* CsHO4S (P2_1/c): DFT-r2SCAN frequency of the most intense IR-active phonon 2884 cm-1, maximum IR mode intensity 2580 km/mol, total IR intensity 6276 km/mol, highest polar LO phonon frequency 2969 cm-1
* TiBiSbO$_6$ (P312, No. 149): DFT-r2SCAN frequency of the most intense IR-active phonon 291 cm-1, maximum IR mode intensity 2067 km/mol, total IR intensity 12334 km/mol, highest polar LO phonon frequency 706 cm-1
* CoGaF5 (C2/c): r²SCAN+U and HSE06 frequency of the most intense IR-active phonon 593 cm-1, maximum IR mode intensity 439 km/mol, total IR intensity 1817 km/mol, highest polar LO phonon frequency 701 cm-1
* CoFeF6 (P-1): r²SCAN+U and HSE06 frequency of the most intense IR-active phonon 505 cm-1, maximum IR mode intensity 925 km/mol, total IR intensity 3722 km/mol, highest polar LO phonon frequency 678 cm-1
* Gd$_2$ZnS$_2$O$_{14}$Te$_2$ (P$\bar{1}$, No. 2): r²SCAN and HSE06 frequency of the most intense IR-active phonon 1164 cm-1, maximum IR mode intensity 2344 km/mol, total IR intensity 14665 km/mol, highest polar LO phonon frequency 1229 cm-1
* BiFeB$_2$O$_6$ (R$\bar{3}$, No. 148): r²SCAN+U and HSE06 frequency of the most intense IR-active phonon 1208 cm-1, maximum IR mode intensity 6687 km/mol, total IR intensity 11692 km/mol, highest polar LO phonon frequency 1354 cm-1
* GdNaSe$_2$ (R$\bar{3}$m, No. 166): r²SCAN+rVV10 and HSE06 frequency of the most intense IR-active phonon 146 cm-1, maximum IR mode intensity 537 km/mol, total IR intensity 906 km/mol, highest polar LO phonon frequency 221 cm-1
* Ga2GeO4F2 (Pnma): DFT-r2SCAN frequency of the most intense IR-active phonon 701 cm-1, maximum IR mode intensity 661 km/mol, total IR intensity 4927 km/mol, highest polar LO phonon frequency 856 cm-1